formula  symmetry  method  me* [m_e]
Br₆CrMg₂  #12  r2SCAN+U+rVV10  13.00
Br₄CrLi  #10  r2SCAN+U+rVV10  2.80
FrRbS₂  #44  r2SCAN+rVV10  0.62
Hf₂Se₆Ti  #12  r2SCAN+rVV10  0.59
Rb4Au2O  I4/mmm  r2SCAN meta-GGA  0.55
Br₃Cu₂Tl  #63  r2SCAN+rVV10  0.59
sodium plumbate  #12  r2SCAN meta-GGA  0.35
K4InI5  I4/mmm  r2SCAN+rVV10  0.36